DFT results

Q: What does DFT (r2SCAN) give for Al₄As₃Bi [P4̄3m] (constrained to the Ga₄As₃Bi lattice)?
A: The mean distance to the closest neighbouring atom is 2.511 angstrom and the mean distance d_avg of the 4 nearest atoms from the Al site is 2.530 angstrom.

Task: estimate the AM05+SOC result for LiZrSe2 [P-3m1].
Answer: density of electronic states g(E) within roughly 0.4 eV on either side of the Fermi level 0.410 states/eV per atom

Q: What does hybrid DFT (HSE06) give for NbTa₂AsN₂ [Amm2]?
A: The wavenumber of the lowest-lying optical phonon at the Brillouin zone centre (negative if imaginary) is 161.0 cm⁻¹.

Q: What does WC give for TiSi₃C₄ [Amm2] (remark: doubtful: it includes the strain energy of another functional's geometry)?
A: The E_f is -0.12 eV/atom.

Task: estimate the HSE06+D3(BJ) result for 1T-SnSe₂ [P3̄m1] (ε = +4.5% along [112̄0], all other strain components zero).
Answer: calculated direct band gap 1.458 eV, energy relative to the unstrained structure 17.75 meV/atom and σ_uniaxial (tensile > 0) 4.553 GPa
When unstrained SnSe2 (CdI2 type, P-3m1) is measured, the smallest direct gap is 1.97 eV (single crystal, 77 K, allowed direct transitions, optical absorption edge).

Task: estimate the DFT (r2SCAN) result for In₂B₂AsBi₃ [C2].
Answer: calculated band gap 0.00 eV

Q: What does PET-MAD-S 1.6 (machine-learned potential) give for Li2Ga2Se3Te [C2]?
A: The wavenumber of the lowest-lying optical phonon at the Brillouin zone centre (negative if imaginary) is 63.23 cm⁻¹.

Task: estimate the DFT (r2SCAN) result for Ba2CdBiAs [Cmc21].
Answer: ρ_calc 6.121 g/cc, mean distance to the closest neighbouring atom 3.041 angstrom, lattice constant a 4.799 angstrom, lattice parameter b 17.75 angstrom, lattice parameter c 8.546 angstrom and average distance from Bi to its 2 nearest neighbors 3.148 angstrom

Q: What does PBEsol+D3(BJ) give for CuBeP [F4̄3m]?
A: The elastic tensor component C44 is 55.63 GPa, the Hill-averaged Poisson ratio is 0.340, the longitudinal wave velocity of the polycrystalline aggregate is 6.556 km s⁻¹, the polycrystalline transverse sound velocity is 3.226 km s⁻¹ and the elastic Debye temperature θD is 470.5 K.

Q: What does PET-OMAD-S (machine-learned potential) give for Ga₃BAsBi₃ [Cm]?
A: The E_f is 0.19 eV/atom.

Q: What does rVV10 give for TaHf₂Se₄Te₂ [P3m1]?
A: The atomic volume is 26.5 Å3/atom.

Q: What does hybrid DFT (HSE06) give for Ru4Cu3NiP4 [P-43m]?
A: The atomic volume is 13.1 Å3/atom.